We ran AM05 on SrZn (space group Cmcm, #63) and found that its theoretical energy band gap is 0.0 eV.
We ran PBEsol+SOC on CrRu6Ti (space group P4/mmm, #123) and found that its theoretical energy band gap is 0.0 eV.
When Ti3S3Se2Te (space group R3) (at 0.5 GPa) is calculated with GGA-PBEsol, the theoretical energy band gap is 0.0 eV.
We ran SOGGA on C2Nb3 (space group P4/mbm, #127) (in the unit cell of Nb3B2) and found that its theoretical energy band gap is 0.0 eV.
When Mo4Rh (space group R-3m, #166) is calculated with HSE12s, the theoretical energy band gap is 0.0 eV. As measured, Mo0.8Rh0.2 (alloy) has a band gap of 0 eV (a metal, no gap).
When BMo2Sn (space group P63/mmc, #194) is calculated with GGA-PBEsol, the theoretical energy band gap is 0.0 eV.
We ran HSE on BeCd3Te4 (space group P3m1) and found that its theoretical energy band gap is 1.8 eV.
When HfP2Y (space group C2/m, #12) is calculated with GGA-PBEsol, the theoretical energy band gap is 0.0 eV.
When BrGaI (space group C2/m, #12) is calculated with HSE06+D3(BJ), the theoretical energy band gap is 2.9 eV.
When Mo5NbTi2 (space group C2/m, #12) is calculated with HSE, the theoretical energy band gap is 0.0 eV.
We ran HSE on GaNaO4Zn2 (space group I-42m, #121) (ε_biax = +1% in the (110) plane) and found that its theoretical energy band gap is 3.3 eV.
We ran PBEsol+DMFT on HfPtNiZn (space group F-43m) (+1% biaxial strain in the (111) plane) and found that its theoretical energy band gap is 0.0 eV.
When Ni3Y2Zn (space group R-3m, #166) is calculated with HISS+SOC, the theoretical energy band gap is 0.0 eV.
When half-Heusler PtSnZr (+3% strain applied along the [001] axis) is calculated with BEEF-vdW, the theoretical energy band gap is 0.9 eV.
We ran r2SCAN+D3(BJ) on Pt2S2Se4Zr (space group P3m1, #156) (shear strain of +1.5% between the [11-20] and [1-100] directions) and found that its theoretical energy band gap is 0.0 eV.
We ran rSCAN on Sc2O2Se (space group P-3m1) (-3% uniaxial strain along [0001], other dimensions held) and found that its theoretical energy band gap is 1.7 eV.
We ran GGA-PBEsol on TiSi2C3 (space group P3m1) (+1% biaxial strain in the (10-10) plane) and found that its theoretical energy band gap is 1.2 eV.
When GaN2SZr4 (space group P-6m2, #187) is calculated with HSE, the theoretical energy band gap is 0.0 eV.
When BaCu2S3SeSi (space group P1, #1) is calculated with SCAN0, the theoretical energy band gap is 3.4 eV.
We ran HSE on NaSScSe (space group R3m, #160) (in the unit cell of ScAgSSe) and found that its theoretical energy band gap is 2.7 eV.
We ran HISS on Sc4Pd3PtZn2 (space group Cm) and found that its theoretical energy band gap is 0.0 eV.
When AlB2GaP4 (space group Pm, #6) (ε_biax = -2.4% in the (100) plane) is calculated with mBJ, the theoretical energy band gap is 0.9 eV.
When AgLi2PS4 (space group I-42m) is calculated with HSE, the theoretical energy band gap is 3.3 eV.
When fluorite-type Al2Cu is calculated with TM, the theoretical energy band gap is 0.0 eV. Experiment gives Al2Cu (Al2Cu type, I4/mcm) a band gap of 0 eV (a metal, no gap).
We ran HSE on As4Ga4MgSe (space group R3m, #160) (in the unit cell of MgAl4As4Se) and found that its theoretical energy band gap is 1.1 eV.
We ran GGA-PBEsol on AuBi3Ca6Cu2 (space group Immm, #71) and found that its theoretical energy band gap is 0.0 eV.
We ran HSE on In2Na4PSb (space group Amm2, #38) and found that its theoretical energy band gap is 0.0 eV.
When hexagonal gadolinium oxide (space group P-3m1, #164) ((10-10) in-plane biaxial strain of -3.6%, no out-of-plane cell relaxation) is calculated with r²SCAN, the theoretical energy band gap is 4.1 eV. In experiments on unstrained Gd2O3 (Ia-3), the band gap is 5.2 eV.
When CsKO4Os (space group I-4, #82) (in the unit cell of CsRbOsO4) is calculated with HISS+SOC, the theoretical energy band gap is 3.2 eV.
We ran r2SCAN+D3(BJ) on Al2La2O2SSe3 (space group Pmc21, #26) (in the unit cell of La2Ga2O2Se3S) and found that its theoretical energy band gap is 2.0 eV.
When wolframite InTaO4 (space group P2/c) is calculated with DD-r2SCANH, the theoretical energy band gap is 6.2 eV.
When AlAsGa3PSb2 (space group Pm, #6) is calculated with GGA-PBEsol, the theoretical energy band gap is 0.3 eV.